Simulation summary

[r2SCAN ΔSCF] InGaZnO₄ (amorphous), In atom (neighbours O at 2.06, 2.12, 2.13 and 2.19 Å; H at 1.86 Å; nearest metal In at 3.16 Å; 1.86 Å from the defect) at interstitial H (charge -1; as H on metal; nearest metals In at 1.9 Å, In at 2.2 Å, Ga at 2.6 Å, Ga at 2.6 Å and Zn at 2.8 Å) (remark: not checked against measurements; a learned potential made the glass; usually not the lowest form at this charge; without the cell's charged background, about 0.2 eV higher per unit of positive charge): core-level In 3d binding-energy shift (relative to its element's mean in the defect-free film) = -0.27 eV